Simulation summary

gaseous Al(MeCp)Cl2 / PBE0-D3(BJ) / shortest Al-C distance (centre to ligand): 2.197 Å / longest Al-C distance (centre to ligand): 2.239 Å / Al-Cl distance (centre to ligand): 2.121 Å / intrinsic atomic orbital charge on the central Al: 1.10 e / Bader charge on the central Al: 2.42 e
gaseous AlCpCl2⁺, doublet, cation of: dichloro(cyclopentadienyl)aluminium / ωB97X-D3(BJ) / shortest Al-C distance (center to ligand): 2.298 Å / longest Al-C distance (center to ligand): 2.355 Å / Al-Cl distance (center to ligand): 2.055 Å / Cl-Al-Cl angle: 123 degrees / smallest Cl-Al-Cp angle: 118 degrees / largest Cl-Al-Cp angle: 119 degrees
gaseous AlCpMe2⁻, doublet, rearranged, anion of: (cyclopentadienyl)dimethylaluminium / ωB97X-D3(BJ) (remark: the ion is at best metastable) / shortest Al-C distance: 1.992 Å
gaseous Al(C5Me5)Me2⁺, doublet, cation of: dimethyl(pentamethylcyclopentadienyl)aluminium / ωB97X-D3(BJ) / shortest Al-C distance (center to ligand): 1.943 Å / longest Al-C distance (center to ligand): 2.378 Å / C-Al-C angle: 121 degrees / smallest C-Al-C5Me5 angle: 118 degrees / largest C-Al-C5Me5 angle: 121 degrees
gaseous Al(MeCp)3 / PBE0-D3(BJ) / shortest Al-C distance (centre to ligand): 2.030 Å / longest Al-C distance (centre to ligand): 3.352 Å / intrinsic atomic orbital charge on the central Al: 1.15 e / Bader charge on the central Al: 2.29 e
gaseous AlEt2Cl⁺, doublet, cation of: chlorodiethylaluminium / ωB97X-D3(BJ) / shortest Al-C distance (center to ligand): 1.936 Å / longest Al-C distance (center to ligand): 2.162 Å / Al-Cl distance: 2.041 Å / C-Al-C angle: 108 degrees / smallest C-Al-Cl angle: 110 degrees / largest C-Al-Cl angle: 142 degrees
gaseous Al(allyl)3⁺, doublet, rearranged, cation of: tris(allyl)aluminium / ωB97X-D3(BJ) / shortest Al-C distance: 1.940 Å
gaseous AlMe(vinyl)⁺, singlet, cation of: methyl(vinyl)aluminium / ωB97X-D3(BJ) / shortest Al-C distance (center to ligand): 1.887 Å / longest Al-C distance (center to ligand): 1.905 Å / C-Al-C angle: 178 degrees